Computed values

| compound | functional | remark | result |
|---|---|---|---|
| the reaction SiCl2I* → SiClI* + Cl* on Si-terminated NbSi2(10-12) | harmonic transition-state theory on optB88-vdW//rev-vdW-DF2 | the same calculation in rev-vdW-DF2 missed its lab check on barriers | log10 of the forward rate constant in s⁻¹ (200 °C) 9.2; log10 of the forward rate constant in s⁻¹ (300 °C) 9.8; log10 of the forward rate constant in s⁻¹ (400 °C) 10.2; log10 of the backward rate constant in s⁻¹ (300 °C, per site at unit coverages) 7.8 |
| SiHBr* → SiH* + Br* on the Si-terminated TaSi2(10-12) surface | harmonic transition-state theory on rev-vdW-DF2 | this method missed its lab check on barriers; the surface itself rearranges | log10 of the forward rate constant in s⁻¹ (200 °C) 6.6; log10 of the forward rate constant in s⁻¹ (300 °C) 7.8; log10 of the forward rate constant in s⁻¹ (400 °C) 8.6 |
| Cl–H bond scission of HCl* to Cl* + H* over Ru(0001) | harmonic transition-state theory on RPBE//rev-vdW-DF2 | no saddle was found on the path; the reactant is unbound in this method, so this means little | log10 of the forward rate constant in s⁻¹ (200 °C) 13.0; log10 of the forward rate constant in s⁻¹ (300 °C) 13.1; log10 of the forward rate constant in s⁻¹ (400 °C) 13.1 |
| the reaction SiHCl2* → SiCl2* + H* on W(110) | harmonic transition-state theory on r2SCAN+rVV10//rev-vdW-DF2 | the same calculation in rev-vdW-DF2 missed its lab check on barriers; further bonds break past the saddle | log10 of the forward rate constant in s⁻¹ (200 °C) 12.6; log10 of the forward rate constant in s⁻¹ (300 °C) 12.8; log10 of the forward rate constant in s⁻¹ (400 °C) 12.9; log10 of the backward rate constant in s⁻¹ (300 °C, per site at unit coverages) 10.4 |
| the reaction SiCl2N(CH3)2* → N(CH3)2* + SiCl2* on Co/Si-terminated CoSi(100) | harmonic transition-state theory on RPBE//rev-vdW-DF2 | - | log10 of the forward rate constant in s⁻¹ (200 °C) 5.4; log10 of the forward rate constant in s⁻¹ (300 °C) 6.9; log10 of the forward rate constant in s⁻¹ (400 °C) 7.9; log10 of the backward rate constant in s⁻¹ (300 °C, per site at unit coverages) 9.7 |
| elementary step CH2* + O* → CH* + OH* on Pt(111) | harmonic transition-state theory on optB88-vdW//rev-vdW-DF2 | the same calculation in rev-vdW-DF2 missed its lab check on barriers | log10 of the forward rate constant in s⁻¹ (200 °C, per site at unit coverages) -0.7; log10 of the forward rate constant in s⁻¹ (300 °C, per site at unit coverages) 1.7; log10 of the forward rate constant in s⁻¹ (400 °C, per site at unit coverages) 3.4; log10 of the backward rate constant in s⁻¹ (300 °C, per site at unit coverages) -3.1 |
| reaction Mo((CH3)3CN)2(N(CH3)2)(NH)* + H* → Mo((CH3)3CN)2(NH)* + HN(CH3)2* on Mo/N-terminated β-Mo2N(001) | harmonic transition-state theory on optB88-vdW//rev-vdW-DF2 | the same calculation in rev-vdW-DF2 missed its lab check on barriers; the program warned about an electronic state; the saddle is only one stage's, and another may be higher; DFT didn't follow the whole path | log10 of the forward rate constant in s⁻¹ (200 °C, per site at unit coverages) -5.2; log10 of the forward rate constant in s⁻¹ (300 °C, per site at unit coverages) -2.1; log10 of the forward rate constant in s⁻¹ (400 °C, per site at unit coverages) 0.1; log10 of the backward rate constant in s⁻¹ (300 °C, per site at unit coverages) 1.9 |
| Langmuir–Hinshelwood step ScCl3(a) + Al(a) → ScCl2(a) + AlCl(a) on the Al/Sc-terminated (111) face of Al3Sc | harmonic transition-state theory on RPBE//rev-vdW-DF2 | - | log10 of the forward rate constant in s⁻¹ (200 °C, per site at unit coverages) 5.0; log10 of the forward rate constant in s⁻¹ (300 °C, per site at unit coverages) 6.3; log10 of the forward rate constant in s⁻¹ (400 °C, per site at unit coverages) 7.3; log10 of the backward rate constant in s⁻¹ (300 °C, per site at unit coverages) 9.7 |